Relaxed structures from a DFT study of these cases, among others:
- the reaction OH(surface) + HBr(g) → Br(surface) + H2O(g) on hydroxylated rutile SnO2(110), with 4.7 terminal OH and 4.7 bridging OH per nm², after replacing 0.8 OH per nm² by Br
- the reaction OH(surface) + 1/2 Br2(g) → Br(surface) + 1/2 O2(g) + 1/2 H2(g) on hydroxylated rutile SnO2(110), with 4.7 terminal OH and 4.7 bridging OH per nm², after replacing 0.8 OH per nm² by Br
- the reaction OH(surface) + HBr(g) → Br(surface) + H2O(g) on hydroxylated rutile SnO2(110), with 4.7 terminal OH and 4.7 bridging OH per nm², after replacing 2.3 OH per nm² by Br
- the reaction OH(surface) + 1/2 Br2(g) → Br(surface) + 1/2 O2(g) + 1/2 H2(g) on hydroxylated rutile SnO2(110), with 4.7 terminal OH and 4.7 bridging OH per nm², after replacing 2.3 OH per nm² by Br
- the reaction OH(surface) + HBr(g) → Br(surface) + H2O(g) on hydroxylated rutile SnO2(110), with 4.7 terminal OH and 4.7 bridging OH per nm², after replacing 4.7 OH per nm² by Br
- the reaction OH(surface) + 1/2 Br2(g) → Br(surface) + 1/2 O2(g) + 1/2 H2(g) on hydroxylated rutile SnO2(110), with 4.7 terminal OH and 4.7 bridging OH per nm², after replacing 4.7 OH per nm² by Br
- the removal of one surface atom as SnBr4(g) on hydroxylated rutile SnO2(110), with 4.7 terminal OH and 4.7 bridging OH per nm², after replacing 4.7 OH per nm² by Br
- the reaction OH(surface) + HBr(g) → Br(surface) + H2O(g) on hydroxylated rutile SnO2(110), with 4.7 terminal OH and 4.7 bridging OH per nm², after replacing 7.0 OH per nm² by Br

They can include metastable forms and reference structures, such as a clean host or a free molecule. Learned potentials proposed many of the starting structures, and made any amorphous part.

The surface at one coverage (BrH23O107Sn48), relaxed in r2SCAN+rVV10 with the first 90 atoms held:
179
Lattice="11.7086 0 0 4.0184 10.9974 0 0 0 34" pbc="T T F"
H 0.828 0.143 2.004
H 3.453 1.976 2.006
H 6.062 3.806 2
H 8.692 5.643 2.003
H 11.317 7.475 2.007
H 13.927 9.304 2.001
O 2.922 1.295 2.444
O 5.537 3.125 2.444
O 8.164 4.962 2.444
O 10.786 6.794 2.445
O 13.402 8.622 2.445
O 4.319 10.459 2.444
H 6.565 1.755 2.693
H 9.187 3.588 2.692
H 11.807 5.422 2.694
H 2.718 7.256 2.695
H 5.341 9.089 2.694
H 7.963 10.921 2.693
O 7.095 1.01 3.107
O 9.716 2.843 3.107
O 12.337 4.676 3.109
O 3.249 6.51 3.108
O 5.871 8.343 3.108
O 8.492 10.176 3.108
O 9.669 0.12 4.24
O 12.29 1.953 4.241
O 3.202 3.786 4.242
O 5.824 5.619 4.24
O 8.445 7.452 4.241
O 11.066 9.284 4.242
Sn 2.659 1.777 4.392
Sn 5.279 3.61 4.392
Sn 7.901 5.443 4.391
Sn 10.522 7.275 4.392
Sn 13.143 9.109 4.392
Sn 4.056 10.942 4.392
Sn 8.5 1.793 4.464
Sn 11.122 3.626 4.466
Sn 2.034 5.459 4.466
Sn 4.655 7.292 4.465
Sn 7.277 9.125 4.465
Sn 9.898 10.958 4.466
O 4.719 1.633 4.638
O 7.339 3.466 4.635
O 9.961 5.299 4.638
O 12.582 7.132 4.639
O 3.494 8.965 4.635
O 6.116 10.798 4.637
O 7.262 0.776 5.745
O 9.883 2.609 5.745
O 12.504 4.442 5.746
O 3.417 6.274 5.745
O 6.038 8.107 5.745
O 8.659 9.94 5.746
O 11.658 0.071 6.449
O 2.571 1.904 6.449
O 5.192 3.738 6.449
O 7.813 5.571 6.449
O 10.434 7.403 6.45
O 13.055 9.236 6.45
Sn 1.314 0.911 7.747
O 5.114 1.058 7.712
Sn 3.936 2.744 7.747
O 7.735 2.891 7.712
Sn 6.556 4.577 7.747
O 10.356 4.724 7.713
Sn 9.178 6.41 7.747
O 12.977 6.557 7.713
Sn 11.799 8.243 7.747
O 3.89 8.39 7.713
Sn 14.42 10.076 7.748
O 6.511 10.223 7.714
Sn 7.173 0.905 7.802
Sn 9.794 2.737 7.802
Sn 12.415 4.57 7.802
Sn 3.328 6.403 7.802
Sn 5.949 8.236 7.802
Sn 8.57 10.069 7.803
O 9.226 0.759 7.857
O 11.847 2.592 7.857
O 2.76 4.425 7.857
O 5.381 6.258 7.858
O 8.002 8.091 7.858
O 10.623 9.924 7.857
O 2.657 1.782 9.054
O 5.278 3.615 9.054
O 7.899 5.448 9.054
O 10.52 7.281 9.055
O 13.141 9.114 9.055
O 4.054 10.947 9.054
O 7.127 0.975 9.846
O 3.277 6.471 9.849
O 5.9 8.305 9.847
O 8.521 10.138 9.846
O 9.748 2.807 9.851
O 12.365 4.64 9.852
O 12.264 1.998 11.049
O 3.174 3.829 11.048
Sn 5.846 0.011 11.149
Sn 11.697 0.018 11.1
O 9.643 0.166 11.053
Sn 2.609 1.85 11.1
Sn 5.229 3.684 11.099
Sn 7.851 5.516 11.099
O 5.797 5.663 11.052
Sn 10.473 7.347 11.105
O 8.421 7.494 11.05
Sn 13.093 9.183 11.099
O 11.039 9.324 11.05
O 4.667 1.697 11.185
Sn 8.469 1.849 11.159
O 7.287 3.531 11.178
Sn 11.09 3.677 11.163
O 9.912 5.363 11.193
Sn 13.707 5.508 11.158
O 12.53 7.195 11.194
Sn 4.619 7.344 11.155
O 3.442 9.029 11.18
Sn 7.243 9.175 11.153
O 6.066 10.862 11.184
O 7.212 0.843 12.443
O 5.987 8.182 12.447
O 8.611 10.012 12.449
O 9.826 2.705 12.464
O 12.446 4.528 12.47
O 3.352 6.358 12.454
O 11.612 0.14 13.152
O 2.519 1.979 13.155
O 5.142 3.808 13.151
O 7.783 5.628 13.155
O 10.394 7.456 13.172
O 13.012 9.293 13.156
O 7.673 2.946 14.222
O 3.839 8.454 14.237
O 5.065 1.114 14.256
O 12.916 6.604 14.337
O 6.465 10.284 14.257
Sn 1.284 0.953 14.436
Sn 3.91 2.785 14.431
Sn 6.527 4.621 14.433
O 10.336 4.799 14.363
Sn 9.136 6.457 14.449
Sn 11.769 8.296 14.44
Sn 14.391 10.125 14.433
Sn 7.123 0.976 14.495
Sn 9.736 2.807 14.529
Sn 12.385 4.615 14.535
Sn 3.288 6.479 14.511
Sn 5.896 8.31 14.504
Sn 8.523 10.136 14.507
O 9.198 0.793 14.64
O 11.812 2.619 14.632
O 2.753 4.469 14.634
O 5.364 6.298 14.635
O 7.969 8.13 14.648
O 10.602 9.969 14.645
O 2.689 1.744 15.787
O 5.309 3.574 15.79
O 7.929 5.394 15.793
O 10.48 7.344 15.809
O 13.177 9.075 15.795
O 4.089 10.901 15.789
H 3.216 1.003 16.21
H 5.839 2.83 16.208
H 8.45 4.623 16.202
H 13.72 8.341 16.21
H 4.62 10.152 16.202
O 6.871 1.465 16.445
H 10.925 6.707 16.406
O 5.623 8.788 16.448
O 9.335 3.238 16.452
O 3.12 7.021 16.452
O 8.269 10.623 16.453
H 8.736 2.565 16.812
H 6.365 0.78 16.904
H 5.06 8.117 16.864
H 7.754 9.941 16.907
H 2.663 6.338 16.965
Br 12.265 4.887 17.104

The surface at one coverage (Br3H21O105Sn48), relaxed in r2SCAN+rVV10 with the first 90 atoms held:
177
Lattice="11.7086 0 0 4.0184 10.9974 0 0 0 34" pbc="T T F"
H 0.828 0.143 2.004
H 3.453 1.976 2.006
H 6.062 3.806 2
H 8.692 5.643 2.003
H 11.317 7.475 2.007
H 13.927 9.304 2.001
O 2.922 1.295 2.444
O 5.537 3.125 2.444
O 8.164 4.962 2.444
O 10.786 6.794 2.445
O 13.402 8.622 2.445
O 4.319 10.459 2.444
H 6.565 1.755 2.693
H 9.187 3.588 2.692
H 11.807 5.422 2.694
H 2.718 7.256 2.695
H 5.341 9.089 2.694
H 7.963 10.921 2.693
O 7.095 1.01 3.107
O 9.716 2.843 3.107
O 12.337 4.676 3.109
O 3.249 6.51 3.108
O 5.871 8.343 3.108
O 8.492 10.176 3.108
O 9.669 0.12 4.24
O 12.29 1.953 4.241
O 3.202 3.786 4.242
O 5.824 5.619 4.24
O 8.445 7.452 4.241
O 11.066 9.284 4.242
Sn 2.659 1.777 4.392
Sn 5.279 3.61 4.392
Sn 7.901 5.443 4.391
Sn 10.522 7.275 4.392
Sn 13.143 9.109 4.392
Sn 4.056 10.942 4.392
Sn 8.5 1.793 4.464
Sn 11.122 3.626 4.466
Sn 2.034 5.459 4.466
Sn 4.655 7.292 4.465
Sn 7.277 9.125 4.465
Sn 9.898 10.958 4.466
O 4.719 1.633 4.638
O 7.339 3.466 4.635
O 9.961 5.299 4.638
O 12.582 7.132 4.639
O 3.494 8.965 4.635
O 6.116 10.798 4.637
O 7.262 0.776 5.745
O 9.883 2.609 5.745
O 12.504 4.442 5.746
O 3.417 6.274 5.745
O 6.038 8.107 5.745
O 8.659 9.94 5.746
O 11.658 0.071 6.449
O 2.571 1.904 6.449
O 5.192 3.738 6.449
O 7.813 5.571 6.449
O 10.434 7.403 6.45
O 13.055 9.236 6.45
Sn 1.314 0.911 7.747
O 5.114 1.058 7.712
Sn 3.936 2.744 7.747
O 7.735 2.891 7.712
Sn 6.556 4.577 7.747
O 10.356 4.724 7.713
Sn 9.178 6.41 7.747
O 12.977 6.557 7.713
Sn 11.799 8.243 7.747
O 3.89 8.39 7.713
Sn 14.42 10.076 7.748
O 6.511 10.223 7.714
Sn 7.173 0.905 7.802
Sn 9.794 2.737 7.802
Sn 12.415 4.57 7.802
Sn 3.328 6.403 7.802
Sn 5.949 8.236 7.802
Sn 8.57 10.069 7.803
O 9.226 0.759 7.857
O 11.847 2.592 7.857
O 2.76 4.425 7.857
O 5.381 6.258 7.858
O 8.002 8.091 7.858
O 10.623 9.924 7.857
O 2.657 1.782 9.054
O 5.278 3.615 9.054
O 7.899 5.448 9.054
O 10.52 7.281 9.055
O 13.141 9.114 9.055
O 4.054 10.947 9.054
O 7.127 0.969 9.848
O 12.37 4.634 9.849
O 5.904 8.3 9.849
O 9.749 2.802 9.85
O 3.283 6.468 9.851
O 8.526 10.133 9.851
Sn 11.698 0.015 11.102
O 9.645 0.163 11.059
Sn 2.61 1.848 11.096
O 12.263 1.994 11.059
Sn 5.232 3.681 11.101
O 3.179 3.828 11.059
Sn 7.852 5.514 11.096
O 5.797 5.66 11.059
Sn 10.474 7.346 11.102
O 8.421 7.494 11.059
Sn 13.095 9.18 11.097
O 11.039 9.326 11.059
Sn 5.847 0.012 11.159
O 4.669 1.697 11.18
Sn 8.467 1.843 11.157
O 7.288 3.528 11.181
Sn 11.089 3.678 11.159
O 9.911 5.362 11.18
Sn 13.71 5.508 11.157
O 12.531 7.194 11.181
Sn 4.623 7.344 11.159
O 3.445 9.028 11.18
Sn 7.243 9.174 11.157
O 6.065 10.859 11.181
O 7.209 0.855 12.455
O 9.812 2.71 12.459
O 12.451 4.521 12.455
O 3.345 6.375 12.459
O 5.985 8.187 12.455
O 8.588 10.041 12.459
O 11.626 0.121 13.16
O 2.544 1.94 13.151
O 5.159 3.787 13.16
O 7.786 5.606 13.151
O 10.402 7.453 13.16
O 13.028 9.272 13.151
O 5.103 1.136 14.291
O 7.673 2.931 14.319
O 10.345 4.802 14.291
O 12.915 6.596 14.319
O 3.879 8.468 14.291
O 6.449 10.262 14.319
Sn 1.289 0.953 14.434
Sn 3.905 2.781 14.432
Sn 6.531 4.618 14.434
Sn 9.147 6.446 14.432
Sn 11.773 8.284 14.434
Sn 14.389 10.112 14.432
Sn 7.142 0.95 14.519
Sn 9.746 2.803 14.519
Sn 12.385 4.616 14.519
Sn 3.279 6.469 14.519
Sn 5.918 8.282 14.519
Sn 8.522 10.134 14.519
O 9.208 0.789 14.592
O 11.821 2.618 14.603
O 2.742 4.455 14.592
O 5.355 6.283 14.603
O 7.984 8.121 14.592
O 10.597 9.949 14.603
O 11.705 0.004 15.797
O 2.692 1.728 15.783
O 5.239 3.67 15.797
O 7.935 5.394 15.784
O 10.481 7.336 15.797
O 13.177 9.06 15.784
H 3.218 0.962 16.194
H 8.461 4.628 16.194
H 13.703 8.293 16.194
H 5.678 3.045 16.411
O 9.368 3.256 16.432
H 10.921 6.71 16.411
O 2.902 6.922 16.432
H 4.455 10.376 16.411
O 8.144 10.587 16.432
H 10.183 3.493 16.902
H 3.716 7.159 16.902
H 8.959 10.825 16.902
Br 6.954 1.154 17.088
Br 12.196 4.82 17.088
Br 5.73 8.485 17.089

The surface at one coverage (Br6H18O102Sn48), relaxed in r2SCAN+rVV10 with the first 90 atoms held:
174
Lattice="11.7086 0 0 4.0184 10.9974 0 0 0 34" pbc="T T F"
H 0.828 0.143 2.004
H 3.453 1.976 2.006
H 6.062 3.806 2
H 8.692 5.643 2.003
H 11.317 7.475 2.007
H 13.927 9.304 2.001
O 2.922 1.295 2.444
O 5.537 3.125 2.444
O 8.164 4.962 2.444
O 10.786 6.794 2.445
O 13.402 8.622 2.445
O 4.319 10.459 2.444
H 6.565 1.755 2.693
H 9.187 3.588 2.692
H 11.807 5.422 2.694
H 2.718 7.256 2.695
H 5.341 9.089 2.694
H 7.963 10.921 2.693
O 7.095 1.01 3.107
O 9.716 2.843 3.107
O 12.337 4.676 3.109
O 3.249 6.51 3.108
O 5.871 8.343 3.108
O 8.492 10.176 3.108
O 9.669 0.12 4.24
O 12.29 1.953 4.241
O 3.202 3.786 4.242
O 5.824 5.619 4.24
O 8.445 7.452 4.241
O 11.066 9.284 4.242
Sn 2.659 1.777 4.392
Sn 5.279 3.61 4.392
Sn 7.901 5.443 4.391
Sn 10.522 7.275 4.392
Sn 13.143 9.109 4.392
Sn 4.056 10.942 4.392
Sn 8.5 1.793 4.464
Sn 11.122 3.626 4.466
Sn 2.034 5.459 4.466
Sn 4.655 7.292 4.465
Sn 7.277 9.125 4.465
Sn 9.898 10.958 4.466
O 4.719 1.633 4.638
O 7.339 3.466 4.635
O 9.961 5.299 4.638
O 12.582 7.132 4.639
O 3.494 8.965 4.635
O 6.116 10.798 4.637
O 7.262 0.776 5.745
O 9.883 2.609 5.745
O 12.504 4.442 5.746
O 3.417 6.274 5.745
O 6.038 8.107 5.745
O 8.659 9.94 5.746
O 11.658 0.071 6.449
O 2.571 1.904 6.449
O 5.192 3.738 6.449
O 7.813 5.571 6.449
O 10.434 7.403 6.45
O 13.055 9.236 6.45
Sn 1.314 0.911 7.747
O 5.114 1.058 7.712
Sn 3.936 2.744 7.747
O 7.735 2.891 7.712
Sn 6.556 4.577 7.747
O 10.356 4.724 7.713
Sn 9.178 6.41 7.747
O 12.977 6.557 7.713
Sn 11.799 8.243 7.747
O 3.89 8.39 7.713
Sn 14.42 10.076 7.748
O 6.511 10.223 7.714
Sn 7.173 0.905 7.802
Sn 9.794 2.737 7.802
Sn 12.415 4.57 7.802
Sn 3.328 6.403 7.802
Sn 5.949 8.236 7.802
Sn 8.57 10.069 7.803
O 9.226 0.759 7.857
O 11.847 2.592 7.857
O 2.76 4.425 7.857
O 5.381 6.258 7.858
O 8.002 8.091 7.858
O 10.623 9.924 7.857
O 2.657 1.782 9.054
O 5.278 3.615 9.054
O 7.899 5.448 9.054
O 10.52 7.281 9.055
O 13.141 9.114 9.055
O 4.054 10.947 9.054
O 7.14 0.95 9.853
O 9.763 2.784 9.853
O 12.382 4.618 9.854
O 3.294 6.448 9.853
O 5.918 8.283 9.853
O 8.537 10.117 9.854
Sn 11.705 0.004 11.095
O 9.646 0.158 11.095
Sn 2.619 1.835 11.092
O 12.27 1.986 11.087
O 7.293 3.524 11.145
Sn 5.24 3.67 11.094
O 3.184 3.82 11.087
Sn 7.86 5.502 11.094
O 5.801 5.657 11.095
Sn 10.483 7.334 11.092
O 8.424 7.485 11.087
O 3.447 9.023 11.145
Sn 13.103 9.169 11.095
O 11.047 9.319 11.087
Sn 5.851 0.003 11.169
O 4.675 1.688 11.159
Sn 8.469 1.842 11.163
Sn 11.094 3.67 11.169
O 9.915 5.353 11.159
Sn 13.715 5.502 11.169
O 12.538 7.187 11.159
Sn 4.623 7.341 11.163
Sn 7.249 9.168 11.169
O 6.07 10.852 11.159
O 7.174 0.909 12.468
O 9.789 2.738 12.468
O 12.427 4.554 12.469
O 3.329 6.408 12.468
O 5.944 8.237 12.469
O 8.581 10.053 12.469
O 2.594 1.872 13.144
O 10.457 7.37 13.144
O 11.679 0.034 13.151
O 5.22 3.705 13.151
O 7.834 5.533 13.151
O 13.083 9.204 13.151
Sn 1.307 0.923 14.414
O 5.062 1.065 14.423
O 11.818 2.569 14.442
Sn 3.927 2.755 14.414
O 7.701 2.94 14.373
O 2.791 4.444 14.442
Sn 6.534 4.609 14.427
O 10.368 4.775 14.423
Sn 9.17 6.422 14.414
O 12.926 6.564 14.423
O 7.973 8.068 14.442
Sn 11.79 8.254 14.414
O 3.856 8.438 14.373
O 10.655 9.943 14.442
Sn 14.397 10.108 14.428
O 6.523 10.274 14.423
O 9.213 0.777 14.54
Sn 7.143 0.945 14.541
Sn 9.766 2.779 14.541
Sn 12.422 4.561 14.547
O 5.368 6.276 14.54
Sn 3.298 6.444 14.541
Sn 5.921 8.278 14.541
Sn 8.577 10.06 14.547
O 11.704 0.017 15.782
O 2.641 1.805 15.773
O 5.227 3.676 15.782
O 7.859 5.516 15.782
O 10.504 7.303 15.773
O 13.09 9.174 15.782
H 2.2 2.434 16.395
H 5.668 3.04 16.392
H 8.305 4.884 16.393
H 10.064 7.932 16.395
H 13.531 8.538 16.393
H 4.46 10.382 16.393
Br 6.882 1.237 17.058
Br 9.581 3.124 17.058
Br 12.7 4.162 17.064
Br 3.037 6.736 17.058
Br 5.736 8.623 17.058
Br 8.855 9.661 17.065

The surface at one coverage (Br9H15O99Sn48), relaxed in r2SCAN+rVV10 with the first 90 atoms held:
171
Lattice="11.7086 0 0 4.0184 10.9974 0 0 0 34" pbc="T T F"
H 0.828 0.143 2.004
H 3.453 1.976 2.006
H 6.062 3.806 2
H 8.692 5.643 2.003
H 11.317 7.475 2.007
H 13.927 9.304 2.001
O 2.922 1.295 2.444
O 5.537 3.125 2.444
O 8.164 4.962 2.444
O 10.786 6.794 2.445
O 13.402 8.622 2.445
O 4.319 10.459 2.444
H 6.565 1.755 2.693
H 9.187 3.588 2.692
H 11.807 5.422 2.694
H 2.718 7.256 2.695
H 5.341 9.089 2.694
H 7.963 10.921 2.693
O 7.095 1.01 3.107
O 9.716 2.843 3.107
O 12.337 4.676 3.109
O 3.249 6.51 3.108
O 5.871 8.343 3.108
O 8.492 10.176 3.108
O 9.669 0.12 4.24
O 12.29 1.953 4.241
O 3.202 3.786 4.242
O 5.824 5.619 4.24
O 8.445 7.452 4.241
O 11.066 9.284 4.242
Sn 2.659 1.777 4.392
Sn 5.279 3.61 4.392
Sn 7.901 5.443 4.391
Sn 10.522 7.275 4.392
Sn 13.143 9.109 4.392
Sn 4.056 10.942 4.392
Sn 8.5 1.793 4.464
Sn 11.122 3.626 4.466
Sn 2.034 5.459 4.466
Sn 4.655 7.292 4.465
Sn 7.277 9.125 4.465
Sn 9.898 10.958 4.466
O 4.719 1.633 4.638
O 7.339 3.466 4.635
O 9.961 5.299 4.638
O 12.582 7.132 4.639
O 3.494 8.965 4.635
O 6.116 10.798 4.637
O 7.262 0.776 5.745
O 9.883 2.609 5.745
O 12.504 4.442 5.746
O 3.417 6.274 5.745
O 6.038 8.107 5.745
O 8.659 9.94 5.746
O 11.658 0.071 6.449
O 2.571 1.904 6.449
O 5.192 3.738 6.449
O 7.813 5.571 6.449
O 10.434 7.403 6.45
O 13.055 9.236 6.45
Sn 1.314 0.911 7.747
O 5.114 1.058 7.712
Sn 3.936 2.744 7.747
O 7.735 2.891 7.712
Sn 6.556 4.577 7.747
O 10.356 4.724 7.713
Sn 9.178 6.41 7.747
O 12.977 6.557 7.713
Sn 11.799 8.243 7.747
O 3.89 8.39 7.713
Sn 14.42 10.076 7.748
O 6.511 10.223 7.714
Sn 7.173 0.905 7.802
Sn 9.794 2.737 7.802
Sn 12.415 4.57 7.802
Sn 3.328 6.403 7.802
Sn 5.949 8.236 7.802
Sn 8.57 10.069 7.803
O 9.226 0.759 7.857
O 11.847 2.592 7.857
O 2.76 4.425 7.857
O 5.381 6.258 7.858
O 8.002 8.091 7.858
O 10.623 9.924 7.857
O 2.657 1.782 9.054
O 5.278 3.615 9.054
O 7.899 5.448 9.054
O 10.52 7.281 9.055
O 13.141 9.114 9.055
O 4.054 10.947 9.054
O 7.144 0.946 9.853
O 9.769 2.773 9.853
O 12.386 4.612 9.853
O 3.302 6.439 9.853
O 5.92 8.278 9.853
O 8.545 10.105 9.853
O 9.649 0.147 11.109
O 4.668 1.684 11.148
Sn 2.621 1.832 11.098
O 12.277 1.984 11.108
O 7.3 3.525 11.148
Sn 5.244 3.663 11.087
O 3.183 3.813 11.108
O 9.91 5.35 11.148
Sn 7.864 5.498 11.098
O 5.811 5.65 11.109
O 12.543 7.19 11.148
Sn 10.486 7.328 11.087
O 8.425 7.478 11.109
O 3.444 9.016 11.148
Sn 13.106 9.164 11.098
O 11.053 9.316 11.109
O 6.076 10.856 11.148
Sn 4.02 10.994 11.087
Sn 5.853 0.004 11.172
Sn 8.472 1.835 11.172
Sn 11.095 3.67 11.172
Sn 13.714 5.501 11.172
Sn 4.629 7.335 11.172
Sn 7.248 9.167 11.172
O 7.153 0.933 12.469
O 9.801 2.727 12.461
O 12.395 4.598 12.469
O 3.335 6.393 12.461
O 5.929 8.264 12.469
O 8.577 10.059 12.461
O 5.245 3.662 13.136
O 10.487 7.328 13.136
O 4.021 10.994 13.136
O 2.61 1.848 13.187
O 7.853 5.513 13.187
O 13.095 9.179 13.188
O 9.202 0.743 14.402
Sn 1.291 0.914 14.411
O 5.062 1.071 14.406
O 11.87 2.609 14.402
Sn 3.94 2.767 14.411
O 7.741 2.944 14.406
O 2.736 4.409 14.402
Sn 6.533 4.58 14.411
O 10.304 4.736 14.406
O 5.404 6.275 14.402
Sn 9.182 6.433 14.411
O 12.984 6.61 14.406
O 7.978 8.075 14.402
Sn 11.776 8.246 14.411
O 3.838 8.402 14.406
O 10.646 9.94 14.402
Sn 14.425 10.098 14.411
O 6.517 10.276 14.406
Sn 9.795 2.736 14.535
Sn 3.329 6.401 14.535
Sn 8.571 10.067 14.535
Sn 7.142 0.948 14.56
Sn 12.384 4.614 14.56
Sn 5.918 8.28 14.56
O 11.7 0.012 15.742
O 5.233 3.678 15.742
O 10.476 7.344 15.742
H 11.258 0.644 16.365
H 4.791 4.31 16.365
H 10.034 7.976 16.365
Br 2.631 1.818 16.506
Br 7.873 5.484 16.506
Br 13.116 9.15 16.506
Br 6.933 1.248 17.04
Br 12.175 4.914 17.04
Br 5.709 8.579 17.04
Br 10.071 2.341 17.051
Br 3.605 6.007 17.051
Br 8.847 9.673 17.051

The surface at one coverage (Br9H15O99Sn48), relaxed in r2SCAN+rVV10 with the first 90 atoms held:
171
Lattice="11.7086 0 0 4.0184 10.9974 0 0 0 34" pbc="T T F"
H 0.828 0.143 2.004
H 3.453 1.976 2.006
H 6.062 3.806 2
H 8.692 5.643 2.003
H 11.317 7.475 2.007
H 13.927 9.304 2.001
O 2.922 1.295 2.444
O 5.537 3.125 2.444
O 8.164 4.962 2.444
O 10.786 6.794 2.445
O 13.402 8.622 2.445
O 4.319 10.459 2.444
H 6.565 1.755 2.693
H 9.187 3.588 2.692
H 11.807 5.422 2.694
H 2.718 7.256 2.695
H 5.341 9.089 2.694
H 7.963 10.921 2.693
O 7.095 1.01 3.107
O 9.716 2.843 3.107
O 12.337 4.676 3.109
O 3.249 6.51 3.108
O 5.871 8.343 3.108
O 8.492 10.176 3.108
O 9.669 0.12 4.24
O 12.29 1.953 4.241
O 3.202 3.786 4.242
O 5.824 5.619 4.24
O 8.445 7.452 4.241
O 11.066 9.284 4.242
Sn 2.659 1.777 4.392
Sn 5.279 3.61 4.392
Sn 7.901 5.443 4.391
Sn 10.522 7.275 4.392
Sn 13.143 9.109 4.392
Sn 4.056 10.942 4.392
Sn 8.5 1.793 4.464
Sn 11.122 3.626 4.466
Sn 2.034 5.459 4.466
Sn 4.655 7.292 4.465
Sn 7.277 9.125 4.465
Sn 9.898 10.958 4.466
O 4.719 1.633 4.638
O 7.339 3.466 4.635
O 9.961 5.299 4.638
O 12.582 7.132 4.639
O 3.494 8.965 4.635
O 6.116 10.798 4.637
O 7.262 0.776 5.745
O 9.883 2.609 5.745
O 12.504 4.442 5.746
O 3.417 6.274 5.745
O 6.038 8.107 5.745
O 8.659 9.94 5.746
O 11.658 0.071 6.449
O 2.571 1.904 6.449
O 5.192 3.738 6.449
O 7.813 5.571 6.449
O 10.434 7.403 6.45
O 13.055 9.236 6.45
Sn 1.314 0.911 7.747
O 5.114 1.058 7.712
Sn 3.936 2.744 7.747
O 7.735 2.891 7.712
Sn 6.556 4.577 7.747
O 10.356 4.724 7.713
Sn 9.178 6.41 7.747
O 12.977 6.557 7.713
Sn 11.799 8.243 7.747
O 3.89 8.39 7.713
Sn 14.42 10.076 7.748
O 6.511 10.223 7.714
Sn 7.173 0.905 7.802
Sn 9.794 2.737 7.802
Sn 12.415 4.57 7.802
Sn 3.328 6.403 7.802
Sn 5.949 8.236 7.802
Sn 8.57 10.069 7.803
O 9.226 0.759 7.857
O 11.847 2.592 7.857
O 2.76 4.425 7.857
O 5.381 6.258 7.858
O 8.002 8.091 7.858
O 10.623 9.924 7.857
O 2.657 1.782 9.054
O 5.278 3.615 9.054
O 7.899 5.448 9.054
O 10.52 7.281 9.055
O 13.141 9.114 9.055
O 4.054 10.947 9.054
O 7.14 0.951 9.853
O 9.765 2.779 9.854
O 12.383 4.617 9.854
O 3.299 6.444 9.854
O 5.916 8.283 9.854
O 8.541 10.11 9.854
Sn 11.706 0.003 11.088
O 9.645 0.148 11.101
Sn 2.621 1.833 11.098
O 12.278 1.988 11.101
Sn 5.24 3.669 11.087
O 3.179 3.813 11.101
Sn 7.863 5.499 11.098
O 5.811 5.654 11.101
Sn 10.482 7.335 11.088
O 8.421 7.479 11.101
Sn 13.105 9.165 11.098
O 11.054 9.32 11.101
Sn 5.849 0.004 11.173
O 4.669 1.688 11.156
Sn 8.473 1.839 11.173
O 7.296 3.526 11.156
Sn 11.092 3.67 11.173
O 9.911 5.354 11.156
Sn 13.715 5.505 11.173
O 12.538 7.191 11.156
Sn 4.625 7.336 11.173
O 3.445 9.02 11.156
Sn 7.249 9.17 11.173
O 6.072 10.857 11.156
O 7.159 0.925 12.461
O 9.806 2.72 12.469
O 12.401 4.591 12.461
O 3.34 6.386 12.47
O 5.935 8.257 12.461
O 8.582 10.052 12.47
O 11.685 0.033 13.136
O 5.219 3.699 13.136
O 10.461 7.365 13.136
O 2.612 1.845 13.188
O 7.855 5.511 13.188
O 13.097 9.176 13.188
O 9.2 0.733 14.415
Sn 1.293 0.912 14.412
O 5.071 1.069 14.391
O 11.881 2.608 14.415
Sn 3.942 2.764 14.412
O 7.74 2.935 14.391
O 2.733 4.399 14.415
Sn 6.535 4.578 14.412
O 10.313 4.734 14.391
O 5.414 6.274 14.415
Sn 9.184 6.43 14.412
O 12.982 6.601 14.391
O 7.976 8.065 14.415
Sn 11.778 8.243 14.412
O 3.847 8.4 14.391
O 10.657 9.94 14.415
Sn 14.427 10.096 14.412
O 6.516 10.267 14.391
Sn 7.147 0.942 14.537
Sn 12.389 4.607 14.537
Sn 5.923 8.273 14.537
Sn 9.801 2.727 14.563
Sn 3.335 6.393 14.563
Sn 8.577 10.059 14.563
O 5.244 3.664 15.741
O 10.486 7.329 15.741
O 4.02 10.995 15.741
H 5.685 3.032 16.366
H 10.928 6.698 16.366
H 4.461 10.364 16.366
Br 2.606 1.854 16.508
Br 7.848 5.52 16.508
Br 13.091 9.186 16.508
Br 10.01 2.428 17.044
Br 3.544 6.093 17.044
Br 8.787 9.759 17.044
Br 6.864 1.346 17.053
Br 12.106 5.012 17.053
Br 5.64 8.678 17.053
